Simulation summary

1. InP (indium(III) phosphide) (F-43m), Mn_In at the In core of the 90° Shockley partial dislocation, Burgers vector 1/6⟨112⟩, line along ⟨110⟩, glide plane (111), core structure: glide set, with the double-period reconstruction, one defect per 16.7 Å of line: DFT-r2SCAN nearest-neighbour distance of Mn in the bulk, charge state -1 2.46 angstrom, Löwdin charge of Mn in the bulk, charge state -1 1.09 e, Hirshfeld moment on the Mn atom in the bulk crystal (q = -1) 4.35 μ_B
2. a-InGaZnO (In:Ga:Zn = 2:1:1), O atom (neighbours In at 2.00 Å (which has 5 O), In at 2.05 Å (5 O), In at 2.11 Å (6 O)), defect-free, quenched sample 5, 1 eV broadening, energy scale calibrated to ZnO's measured peak: LAK with a full core hole on r2SCAN geometries (remark: not checked against measurements; a learned potential made the glass) maximum cross-section σ_max of the 1st of 2 O K-edge absorption peaks 0.93 Mb, O K-edge XANES peak height (absolute cross section, 2nd of 2 peaks) 0.84 Mb
3. a-Ga-Zn-O (cation ratio Ga:Zn = 1:5), O atom (bonded to 4 Zn; to 3 Zn without the defect; 3.62 Å from the defect) at interstitial H (charge -1; as a hydroxyl; nearest metals Zn at 2.4 Å, Zn at 2.6 Å, Zn at 2.7 Å, Zn at 2.7 Å and Zn at 2.7 Å): DFT-r2SCAN (remark: such values missed their lab check; a learned potential made the glass; metals trap two of the electrons, and in HSE06 such forms are almost never as stable as charge +1; includes a lasting rearrangement of the glass) ¹⁷O QCC (C_Q) 1.63 MHz, electric field gradient asymmetry parameter 0.61
4. m-zirconium oxide, magnesium–carbon complex (Mg_Zr–C_O), charge 0, spin 1, on the O site with 3 Zr at a mean 2.09 Å, about C1 symmetry, nucleus: O with 3 Zr at 2.15 to 2.21 Å and 1 Mg at 2.27 Å, 2.7 Å from the atom with the most spin: DFT-HSE06 l = 1 component of the spin population in the atom's PAW sphere 0.022 electrons
5. dicobalt hexacarbonyl tert-butylacetylene adsorbed on bare In0.5Ga0.5As(110), coverage 0.51 per nm², intact: HSE06-D3//r2SCAN+rVV10 (remark: the same calculation in r2SCAN+rVV10 missed its lab check; the alloy is an ordered stand-in) adsorption energy (negative if bound) -0.98 eV
6. a-In-Ga-O (cation ratio In:Ga = 1:5), In atom (bonded to 6 O; 2.69 Å from the defect) at interstitial H (charge -1; as a hydroxyl; nearest metals Ga at 2.4 Å, Ga at 2.7 Å, In at 2.7 Å, Ga at 2.8 Å and In at 3.2 Å): DFT-r2SCAN (remark: not checked against measurements; a learned potential made the glass; it may ionize in a larger cell; metals trap two of the electrons, and in HSE06 such forms are almost never as stable as charge +1; without the cell's charged background, about 0.2 eV higher per unit of positive charge; with the core hole its sign may differ) initial-state contribution to the In 1s binding energy shift from the average over In atoms in the defect-free film -0.18 eV, defect-induced initial-state shift in the In 1s binding energy of the same atom 0.11 eV
7. zincblende gallium(III) arsenide, vacancy–tellurium complex (V_Ga–Te_As), charge 0, spin 1, about C3v symmetry, nucleus: As with 4 Ga at 2.45 to 2.48 Å, 4.12 Å from the atom with the most spin, mean of 6 alike: PBEsol on HSE06 geometries (remark: the ground state is unsure; probably depends on the cell's size; the isotropic part lacks core polarization; in a test radical the isotropic part was over 25% off the all-electron value) A_iso(⁷⁵As) 5.55 MHz, axial hyperfine interaction parameter b for ⁷⁵As (where A∥ = a + 2b) 7.71 MHz
8. MgO (Fm-3m), Au on Mg's site, charge +2, spin 1/2, about D4h symmetry, nucleus: Mg with 6 O at 2.04 to 2.11 Å, 4.29 Å from the atom with the most spin, mean of 2 alike: DFT-HSE06 (remark: the isotropic part lacks core polarization) smallest-magnitude principal value of the ²⁵Mg hyperfine tensor -1.99 MHz, ²⁵Mg HFC principal component Aii (middle in magnitude) -1.99 MHz, largest-magnitude ²⁵Mg A-tensor eigenvalue -4.04 MHz
9. 5-fold site of α-AlF3(01-12), ligand transfer F* + Al(CH3)3 → CH3* + AlF(CH3)2, which hands CH3 to a top Al atom (originally bonded to 5 F), 1.92 nm² cell: r2SCAN+rVV10 (remark: not checked against measurements) energy of the most stable bound state found, relative to the separated reactants -2.42 eV, reaction energy from the most stable bound state found to the separated products 3.14 eV
10. amorphous In-Zn oxide (In:Zn = 2:1), In atom (bonded to 5 O; 2.55 Å from the defect) at interstitial H (charge +1; as a hydroxyl; nearest metals Zn at 2.5 Å, In at 2.6 Å, In at 2.6 Å, Zn at 2.7 Å and In at 2.8 Å): DFT-r2SCAN (remark: not checked against measurements; a learned potential made the glass; without the cell's charged background, about 0.2 eV higher per unit of positive charge; with the core hole its sign may differ) initial-state contribution to the In 1s binding energy shift from the average over In atoms in the defect-free film 0.10 eV, defect-induced initial-state shift in the In 1s binding energy of the same atom 0.07 eV
11. gaseous SiH(OH)3, name: trihydroxysilane: binary-encounter-Bethe (BEB) theory on G0W0 levels//ωB97X-D3(BJ) (remark: not checked against measurements) ⟨σ_ion v⟩ for Maxwellian electrons at kT_e = 2 eV 7.8e-17 m³/s, ⟨σ_ion v⟩ for Maxwellian electrons at kT_e = 3 eV 9.2e-16 m³/s, ⟨σ_ion v⟩ for Maxwellian electrons at kT_e = 5 eV 7.9e-15 m³/s, ⟨σ_ion v⟩ for Maxwellian electrons at kT_e = 10 eV 5e-14 m³/s
12. aqueous cleavage of the Si-Si bond of SiF-Si at a corner of a ten-atom cage cut from silicon and capped with H, as on a (111) face (a cluster model of silicon) by F⁻ with NH4⁺, 3 further explicit waters, etchant at 1 mol/L, its parts already together, associative path: ωB97M-V/SMD//B3LYP-D4 (remark: this method missed its lab check; the change with temperature is unreliable; B3LYP-D4 and ωB97M-V disagree, so the saddle may be misplaced) Gibbs energy of activation at 80 °C taken as the largest increase from the reactants or any preceding minimum 84.2 kJ mol⁻¹, log₁₀(k_TST/s⁻¹) per bond (80 °C, [preassociated etchant] = 1 M) 0.4
13. wurtzite AlN with Li on 4.17% of the cation sites and P on 4.17% of the cation sites, stress-free, one quasi-random Al44Li2P2N48 cell, uniform polarization reversal through the layered hexagonal structure: DFT-PBEsol (remark: not checked against measurements) barrier height for polarization switching 190.5 meV per formula unit, ΔE between final and initial polarization states, E_final − E_initial, with dopants kept on their original sites 3.5 meV per formula unit, Psp (half the switching charge along c) 134.7 μC/cm2
14. shorted thin-film capacitor of wurtzite-structured Al0.67Sc0.33N(0001) with Ti-terminated TiN(111) as top and bottom electrodes, 8 cation planes thick, ordered alloy with zigzag chains of the rarer cation, rock-salt TiN strained to fit the film, single domain, with Si in place of all the outermost cations at its top interface, polarized toward the top interface, at the interface that the polarization points toward: r2SCAN+rVV10 (remark: not checked against measurements; the electrode is strained by up to 5.6%; the film reconstructed here) interlayer spacing between the last cation layer of the film and the first electrode layer 2.10 angstrom, buckling of the first electrode layer 0.15 angstrom, areal charge density σ of the nearer electrode half from Bader analysis 6.36 e/nm², mean QTAIM charge of the outermost N atoms in the film -2.27 e, z(outermost N) − z(outermost cations) in the film (z pointing outward) -0.44 angstrom
15. 3-atom Mg cluster on Si(100)-(2×1):H with one H on each dimer atom, lowest form found, unreacted with the surface: DFT-PBEsol (remark: the same calculation in r2SCAN+rVV10 missed its lab check) E_f/atom, referenced to the bulk metal 0.99 eV, per-atom atomisation energy of the adsorbed cluster into gas-phase atoms, leaving the clean slab 0.72 eV
16. rearranged form of amorphous HfO2 with F, recoil ejection of HfF4 from the surface, kick along the outward normal to the group HfF4 as a whole with ligands that it shared with its neighbours, which has 2 Hf-O and 3 F-Hf bonds to the surface and whose Hf lies 1.90 Å below the highest atom, 1.19 nm² cell at 0 K, one trajectory after a recoil of 11.81 eV: r2SCAN molecular dynamics (remark: may be off, as the trajectory didn't conserve energy well; a learned potential made the glass) attractive force drawing HfF4 back to the surface after 20.04 fs 6.74 eV/Å, attractive force drawing HfF4 back to the surface after 38.04 fs 5.80 eV/Å, attractive force drawing HfF4 back to the surface after 65.04 fs 4.30 eV/Å, attractive force drawing HfF4 back to the surface after 100.95 fs 2.75 eV/Å, attractive force drawing HfF4 back to the surface after 150.57 fs 1.33 eV/Å, attractive force drawing HfF4 back to the surface after 220.09 fs 0.45 eV/Å
17. bare Au(111), ordered monolayer of the alcohol C18H38O (R-OH → RO* + ½ H2, R = octadecyl), 4.58 molecules per nm², 1 per cell: r2SCAN+rVV10 on rev-vdW-DF2 geometries (remark: not checked against measurements; without the herringbone reconstruction) grafting energy per molecule from the vapour onto the ungrafted surface (favourable when negative) -0.71 eV, work function of the surface without the monolayer 5.25 eV
18. InAl3P4 (P-43m), nickel dopant on an aluminum site, an ordered alloy: DFT-HSE06 (remark: this method missed its lab check on levels) ZPL of the conduction-band-to-defect transition (initial charge state 0) 1.81 eV, structural relaxation energy after a defect of charge 0 captures an electron 0.21 eV, avg. phonon energy (e⁻ capture at q = 0) 38 meV, lower-bound estimate of the Huang–Rhys parameter S for electron trapping in charge state 0 5.4, configuration-coordinate crossing-point barrier for electron capture by the 0 charge state 3.10 eV, emission maximum assuming radiative electron capture by a center of charge 0 1.60 eV
19. gaseous ReH4, name: rhenium tetrahydride: binary-encounter-Bethe (BEB) theory on G0W0 levels//ωB97X-D3(BJ) (remark: not checked against measurements) ⟨σ_ion v⟩ for Maxwellian electrons at kT_e = 2 eV 5e-16 m³/s, ⟨σ_ion v⟩ for Maxwellian electrons at kT_e = 3 eV 3.2e-15 m³/s, ⟨σ_ion v⟩ for Maxwellian electrons at kT_e = 5 eV 1.7e-14 m³/s, ⟨σ_ion v⟩ for Maxwellian electrons at kT_e = 10 eV 7.5e-14 m³/s
20. tetragonal strontium titanium oxide, gold dopant on a titanium site, charge -2, spin 1/2, about C1 symmetry: PBEsol on HSE06 geometries (remark: this charge is never the stable one; some of the distortion may be the host's own) total net spin on gold atoms 0.47 electrons, total net spin on oxygen atoms 0.41 electrons, total net spin on strontium atoms -0.01 electrons, total net spin on titanium atoms 0.13 electrons
21. MgZn3Se4 (P-43m), molybdenum dopant on a zinc site, an ordered alloy: DD-RSH-CAM zero-phonon transition energy for hole capture by the q = 0 defect 1.86 eV, Franck–Condon shift for hole capture at charge 0 0.40 eV, mean phonon energy of the q → q + 1 hole-capture transition with q = 0 26 meV, lower bound to the Huang-Rhys S factor for hole capture at a centre in charge state 0 15.1, classical barrier height Eb for nonradiative h⁺ capture at q = 0 1.36 eV, peak photon energy emitted if hole capture by the 0 charge state is radiative 1.47 eV
22. AlN(0001), with three F for every four top Al atoms, after replacing 1.0 N per nm² by 3 F each, 1.00 nm² cell: r2SCAN+rVV10 (remark: a rebuilt layer, which a real surface needn't reach; from a provisional projection; the polar slab has an unscreened field) bond-averaged ICOHP before surface treatment for the surviving backbonds to F and N of a surface Al atom to which the treatment attaches 1 new F -5.12 eV, post-modification mean ICOHP of intact back-bonds to F and N at surface Al sites with 1 added F -5.48 eV
23. A-type lanthanum(III) oxide, nickel dopant on a lanthanum site, net spin 5 μB at charge +2 and 4 μB at charge +1: DFT-r2SCAN (remark: the same atoms are lower as another defect; the spin is unsure; from an extrapolated curve; such values missed their lab check) structural relaxation energy of the q = +2 state from the atomic positions of the q = +1 state 0.44 eV, mean number of phonons emitted (Huang–Rhys factor) on relaxing in charge state +2 from the charge +1 geometry 12
24. bare α-Al2O3(1-102) slab, etch step (*F)2(*O)(*OH)2AlF → the surface without it + AlF3(g) (AlF3 leaving; once the site has reacted with 3 HF), 1.22 nm² cell: r2SCAN+rVV10 (remark: not checked against measurements; it's only for a move to another site; other bonds change too; the saddle may be that of another motion) overall activation energy (maximum energy rise from any state to any later state, desorption included) 4.37 eV